Simulation summary

Task: estimate the optB88-vdW//rev-vdW-DF2 result for the decomposition of surface-bound Al(CH$_{3}$)$_{3}$I to surface-bound Al(CH$_{3}$)$_{3}$ and iodine adatom on Mo(111) (remark: this method puts whole depositions too far uphill).
Answer: ΔE$_{rxn}$ (species adsorbed separately) -1.97 eV

Q: What does r2SCAN+rVV10 give for the reaction [C4H9O3P]H* + MoCl5 → [C4H9O3P]MoCl4* + HCl at a full inhibitor layer of butylphosphonic acid (bound by BuPO3H2 + OH* → PC4H10O3* + H2O; 4.7 per nm²), less one molecule per cell, on amorphous Ta2O5 with 4.7 OH per nm² (1.27 nm² cell) (remark: not checked against measurements; a chelated product may be lower; one patch of a glass that a learned potential made; the reference layer relaxed to a lower form; the separated products may be too high; the slab has a lower form)?
A: The ΔE, separated reactants → separated products is -0.27 eV.

Task: estimate the RPBE//r2SCAN+rVV10 result for the etch step (*O)2SnF2 + HF(g) + H2O(g) → (*O)SnF3···*OH + H2O(g) (HF adding across the Sn-O back bond, with H2O as the proton's relay; once the site has reacted with 1 HF; Sn in place of the reacting Si atom; the site also has a dative bond to *OH) on α-cristobalite SiO2(101) with 4.9 single silanols per nm² (1.63 nm² cell) (remark: not checked against measurements; the product is barely a minimum).
Answer: ΔE (separated reactants → adsorbed products) -0.30 eV and E$_{des}$ of the gaseous product -0.15 eV

Q: What does r2SCAN+rVV10//rev-vdW-DF2 give for the reaction [CH3][N]1[Si]2[N]([CH3])[C]12[CH3]* → cyclo[C(CH3)N(CH3)SiN(CH3)]* on Ru(10-11) (remark: not checked against measurements; a bond is so stretched that an adsorbate may be little more than its pieces)?
A: The ΔE$_{rxn}$ (species adsorbed separately) is 0.00 eV.

Q: What does r2SCAN+rVV10 give for the reaction SiH3(NSi2H6) → SiH2(NSi2H6)* + H* on clean (111) surface of copper (0.88 nm² cell) (remark: not checked against measurements)?
A: The energy of the adsorbed products relative to the separated reactants, with surface annealing is -1.83 eV.

Task: estimate the RPBE//rev-vdW-DF2 result for the reaction Co(EtCp)2* + H* → Co(EtCp)* + EtCpH* on Si-terminated CoSi2(111) (EtCpH: 1-ethylcyclopentadiene) (remark: this method puts whole depositions too far uphill).
Answer: ΔE$_{rxn}$ (species adsorbed separately) -0.52 eV

Task: estimate the RPBE//rev-vdW-DF2 result for SiH$_{3}$SiH$_{2}$SiH$_{2}$* → SiH$_{3}$SiH$_{2}$* + SiH$_{2}$* over the Si-terminated (011) facet of RhSi (MnP-type structure, b < a < c) (remark: not checked against measurements; an adsorbate has partly split).
Answer: ΔE$_{rxn}$ (species adsorbed separately) -0.66 eV

Q: What does optB88-vdW//rev-vdW-DF2 give for the reaction Mo(cyclo[CCHCHCHCHCH])(C6H6)* → Mo(C6H6)* + cyclo[CCHCHCHCHCH]* on Si-terminated Mo3Si(110) (remark: this method puts whole depositions too far uphill)?
A: The ΔE$_{rxn}$ (species adsorbed separately) is -0.45 eV.

Q: What does rev-vdW-DF2//r2SCAN+rVV10 give for the reaction AsH3(g) → AsH2* + H* (dissociative adsorption; AsH2 goes to the Ga atom and H to the Si atom) at the two atoms of one dimer (bare Si and bare Ga) on clean Si(001) 2×1 (2.36 nm² cell) (remark: not checked against measurements)?
A: The ΔE$_{rxn}$ from the separated reactants to the product is -1.59 eV.

Task: estimate the RPBE//r2SCAN+rVV10 result for the reaction MoF6 → MoF5* + F* (dissociative adsorption) on bare (0001)-oriented α-Al$_{2}$O$_{3}$ substrate (1.37 nm² cell) (remark: not checked against measurements).
Answer: energy change from the separated reactants to the product, at the best site located -1.97 eV

Q: What does RPBE//rev-vdW-DF2 give for cyclo[CH(SiI)CHCHCHCH]* -> (Cp)* + SiI* on Ni/Si-terminated NiSi(111) (remark: not checked against measurements)?
A: The ΔE$_{rxn}$ (species adsorbed separately) is -0.98 eV.

Task: estimate the r2SCAN+rVV10 result for the reaction BH2* → BH* + H* (decomposition of an adsorbed fragment; the group's H moves to a surface C atom that is bonded to its site) at two bonded surface atoms (Si-BH2 and bare C) on otherwise H-terminated 4H-SiC(11$\bar{2}$0) (1.07 nm² cell) (remark: not checked against measurements; other bonds change too; the initial surface has a lower form; the surface rearranged as it relaxed).
Answer: ΔE$_{rxn}$ -0.03 eV

Task: estimate the HSE06-D3(BJ)//r2SCAN+rVV10 result for the reaction O-H* + Hf(NMe2)4 → O-Hf(NMe2)3* + HNMe2 (Hf(NMe2)4 = tetrakis(dimethylamido)hafnium) at a full inhibitor layer of ethanol (bound by EtOH + OH* → C2H5O* + H2O; 3.4 per nm²) on amorphous MoO$_{3}$ with 4.1 × 10¹⁴ OH/cm² (model of Mo native oxide) (1.46 nm² cell) (remark: not checked against measurements; its electronic state is in doubt; may be too low, as electrons probably enter the slab's coarsely sampled conduction band; one patch of a glass that a learned potential made).
Answer: ΔE, separated reactants → separated products -1.69 eV

Task: estimate the optB88-vdW//rev-vdW-DF2 result for the elementary step CHNH$_{2}$* → CHNH* + H* on Si-terminated MoSi$_{2}$(10$\bar{1}$1) (hexagonal phase) (remark: not checked against measurements).
Answer: ΔE$_{rxn}$ (species adsorbed separately) -0.69 eV

Task: estimate the rev-vdW-DF2 result for WOF* → WO* + F* on the Si-terminated tetragonal WSi$_{2}$(112) surface (remark: this method puts whole depositions too far uphill).
Answer: ΔE$_{rxn}$ (species adsorbed separately) -0.36 eV

Q: What does rev-vdW-DF2//r2SCAN+rVV10 give for the reaction Hf(NMe2)4 → C8H23HfN4* + H* (by C-H scission, on the surface's metal atoms; Hf(NMe2)4 = tetrakis(dimethylamido)hafnium) on clean TiN(100) (1.16 nm² cell) (remark: not checked against measurements)?
A: The ΔE, separated reactants → adsorbed products is -2.24 eV.